{"compound": "Ge", "system": "Ga on a lattice site paired with In on a lattice site, net magnetization 1 μB (q = -1), 0 μB (q = -2)", "method": "HISS", "remark": "the pair isn't bound at some charges", "configuration-coordinate difference ΔQ between the q = -1 and q = -2 equilibrium geometries [amu^½ Å]": 2.19, "max. atomic displacement, -1/-2 [Å]": 0.10}
{"compound": "Al2O3/Al0.25Ga0.75N(0001) with N_O near the interface", "system": "2.8 Å into the amorphous Al2O3 from interface 1, the Ga face, (0001), of Al0.25Ga0.75N against Al2O3, at a site bonded to 4 Al, Fermi level at the VBM of Al0.25Ga0.75N, against N2 molecules and O2 molecules", "method": "HISS", "remark": "one site in one model; includes a wider rearrangement of the stack; its depth differs with its charge; not checked against measurements", "formation energy, charge state +1 [eV]": 3.18}
{"compound": "monoclinic HfO2", "space_group": "P21/c", "system": "Sc on Hf's site next to Ta on Hf's site, charge +1, spin 1/2, about C1 symmetry", "method": "hybrid DFT (HSE06)", "total spin population on the Hf atoms [electrons]": -0.03, "total spin population on the O atoms [electrons]": 1.04, "total spin population on the Sc atoms [electrons]": -0.01, "total spin population on the Ta atoms [electrons]": 0.00}
{"compound": "fluorinated monoclinic HfO2(-111), with 18.3 F per nm²", "system": "reaction Hf(OiPr)2* + F* + iPrOH(g) → Hf(OiPr)3* + HF(g) at a top Hf atom (originally bonded to 6 F; already out on the surface, 6.3 Å from its lattice site), in a rebuilt form of the surface, 1.31 nm² cell", "method": "ωB97M-V//r2SCAN+rVV10", "remark": "not checked against measurements; includes a rearrangement of the surface; the surface has many rebuilt forms, and lower ones may exist; the surface is metastable, as it has a lower form", "energy of reaction for ligand uptake [eV]": 0.01}
{"compound": "(0001)-oriented β-Si3N4 with surface concentrations of 6.0 × 10¹⁴ OH/cm² and 6.0 × 10¹⁴ NH/cm²", "system": "C atom (in C2H5Zn; bonded to 3 H and C) of the adsorbed product of the step O-H* + ZnEt2 → O-ZnEt* + C2H6, adsorbate coverage of 0.67 per nm²", "method": "PBEsol ΔSCF on r2SCAN+rVV10 geometries", "remark": "its lab check passed, but had no case like this; the surface is metastable, as it has a lower form; the product may have lower forms", "EB(C 1s) (adsorbate-free surface E_vac = 0, calibrated to one experimental line) [eV]": 290.05}
{"compound": "single-electron reduction of neutral [WO2F2(H2O)2] to [WOF2(OH)2]⁻ with dissociation of H2O (aq)", "method": "LC-ωPBE-D3(BJ)/SMD//B3LYP-D4 with no outer waters and a literature proton hydration energy", "remark": "the same calculation in ωB97M-V/SMD missed its lab check; the method's mean absolute error on like measurements is 0.44 V", "E° vs SHE [V]": -0.37}
{"compound": "gaseous CF2=CH", "system": "name: 2,2-difluorovinyl radical", "method": "binary-encounter-Bethe (BEB) theory on G0W0 levels//ωB97X-D3(BJ)", "remark": "not checked against measurements", "electron kinetic energy at the ionisation cross-section peak (E_peak) [eV]": 98}
{"compound": "pristine anatase TiO2(101)", "system": "F atom (bonded to 2 Ti of the surface) of reacted NF3 (split into NO (with O from the slab, with no bond to the surface) and 3 × F (on Ti)), adsorbate coverage of 0.86 per nm²", "method": "r2SCAN ΔSCF on r2SCAN+rVV10 geometries", "remark": "not checked against measurements; other products may be lower", "F 1s BE shift (reference: F attached to N in NF3 vapor) [eV]": -4.27, "initial-state term of ΔEB(F 1s) relative to F attached to N in NF3 gas [eV]": -1.80, "F 1s BE shift due to final-state effects, referenced to F bound to N in NF3 vapor [eV]": -2.47}